Cu solute at the (11-21)[1-100] symmetrical tilt grain boundary in hcp Ru, lowest-energy site, one solute atom per 0.84 nm² by r²SCAN => solute-to-nearest-Ru distance for the Cu solute 2.52 angstrom, Bader partial charge of the Cu impurity atom 0.06 e, site volume of the Cu solute from Voronoi tessellation 13.7 Å3
Cu substituting for Al at the Σ3 (111)[1-10] symmetric tilt grain boundary in CsCl-type RuAl, most stable site, one solute atom per 0.62 nm² by r²SCAN => solute-to-nearest-Ru distance for the Cu solute 2.64 angstrom, solute-to-nearest-Al distance for the Cu solute 3.12 angstrom, Bader partial charge of the Cu impurity atom 0.09 e, Hirshfeld-partitioned magnetic moment of solute Cu 0.00 μ_B, site volume of the Cu solute from Voronoi tessellation 15.7 Å3